Calculated properties

Task: estimate the MS-B86bl result for Ta6NbN7 in Pm.
Answer: density of states within about 0.4 eV of the Fermi energy 0.058 states/eV per atom